Sc₂MnCuGa₄ in Amm2 by DFT (r2SCAN) (remark: doubtful: it includes the strain energy of another functional's geometry) => heat of formation -0.48 eV/atom
MgGa₂Te₄ in Ama2 by PET-OMat-S (machine-learned potential) => heat of formation -0.46 eV/atom
Cd₂SnSSe₂ in P-3m1 by DFT-PBEsol => heat of formation -0.47 eV/atom
Hf₄Fe₃Ir in P4/mmm by DFT (r2SCAN) => heat of formation -0.36 eV/atom
ZnGa₂HfO₆ in P-6m2 by SevenNet-0 (machine-learned potential) (remark: doubtful: it includes the strain energy of another functional's geometry) => heat of formation -1.93 eV/atom
hafnium disulfide (HfS₂) in Pa-3 by r2SCAN+D3(BJ) => heat of formation -1.63 eV/atom
CaMnO₂ in P4/mmm by RPA@r2SCAN (remark: not the ground state) => heat of formation -2.45 eV/atom
Hf4C2GeZn in P-6m2 by mBEEF => heat of formation -0.75 eV/atom
In4Al3P2As5 in R3m by DFT (r2SCAN) => heat of formation -0.47 eV/atom
Ti₄InC₂O in P-6m2 by OFR2 => heat of formation -1.35 eV/atom
AgCu₃Al₃ in I4mm by hybrid DFT (HSE06) => heat of formation -0.13 eV/atom
Mg₄Sn₃GeP₈ in P1 by PET-MAD-S 1.6 (machine-learned potential) => heat of formation -0.40 eV/atom
tricobalt phosphide (Co₃P) in I-4 by DFT (r2SCAN) (remark: doubtful) => heat of formation -0.28 eV/atom
Ni₃Li₃Ga₂ in Pmmm by DFT (r2SCAN) => heat of formation -0.23 eV/atom
Ti₂ZrRuN₄ in P-6m2 by WC (remark: doubtful: it includes the strain energy of another functional's geometry) => heat of formation -0.97 eV/atom
RhIn2 in I4/mcm by DFT (LDA) (remark: doubtful: it includes the strain energy of another functional's geometry) => heat of formation -0.34 eV/atom
Cr2AlInSe6 in Cm, spins ferromagnetic by hybrid DFT (HSE06) (remark: doubtful: it includes the strain energy of another functional's geometry) => heat of formation -0.82 eV/atom
niobium gallium carbide (Nb₂GaC) in R3m by PET-OMAD-S (machine-learned potential) => heat of formation -0.59 eV/atom
ZrNi₅Ag₂ in I4/mmm by WC (remark: doubtful: it includes the strain energy of another functional's geometry) => heat of formation -0.10 eV/atom
KHI2 in R-3m by BEEF-vdW => heat of formation -0.85 eV/atom
Pd₆In in R-3 by hybrid DFT (HSE06) => heat of formation -0.25 eV/atom
IrRhZnAl in P4222 by AM05 (remark: doubtful: it includes the strain energy of another functional's geometry) => heat of formation -0.67 eV/atom
VTiTaC3 in Imm2 by rev-vdW-DF2 => heat of formation -0.77 eV/atom
gallium selenide (GaSe) in Fm-3m by SevenNet-l3i5 (machine-learned potential) => heat of formation -0.35 eV/atom [experimental value: GaSe (phase not stated): formation enthalpy = -38.5 kcal/mol (298 K)]
Ga₅SiTe₄ in I4/m by PET-OMat-S (machine-learned potential) => heat of formation -0.12 eV/atom
Rb₂NaP in P6₃/mmc by BLYP+D3(BJ) => heat of formation -0.53 eV/atom
CrOsCo₄Al₂ in R-3m by DFT-PBEsol => heat of formation -0.14 eV/atom
Sn₃Si₇ in Cm by AM05 (remark: doubtful: it includes the strain energy of another functional's geometry) => heat of formation 0.12 eV/atom
BaSr₂MgAs₂O in I4mm by DFT-PBEsol => heat of formation -1.42 eV/atom
LiBi in P6₃/mmc by PET-MAD-S 1.6 (machine-learned potential) => heat of formation -0.21 eV/atom
Ca₂AgBiTe₄ in P2/m by optPBE-vdW => heat of formation -0.85 eV/atom
NiTe2 in P63/mmc by rVV10 => heat of formation -0.06 eV/atom [experimental value: NiTe2 (P-3m1): formation enthalpy = -21 kcal/mol (298 K)]